crystal	symmetry	case	theory	remark	quadrupole coupling eQVzz/h of ²⁵Mg [MHz]	field-gradient asymmetry η	net spin on the atom (in its Voronoi cell) [electrons]	net s spin on the atom (in its PAW sphere) [electrons]	net p spin on the atom (in its PAW sphere) [electrons]
MgO	Fm-3m	gallium–gallium complex (Ga_{Mg}–Ga_{Mg}), charge -1, spin 1/2, about C2h symmetry, nucleus: Mg with 6 O at 2.01 to 2.12 Å, 4.45 Å from the atom with the most spin, mean of 2 alike	HSE06 hybrid DFT	this charge is never the stable one	-5.43	0.17	0.004	0.001	0.001